DFT results

ordered Mg0.5Zn0.5Se (I-42d), Se-on-Zn antisite (Se_Zn), in the growth that favours it most | r²SCAN+rVV10 with HSE06 band edges (remark: further charges may be stable) | formation energy with Fermi level in mid gap: 1.75 eV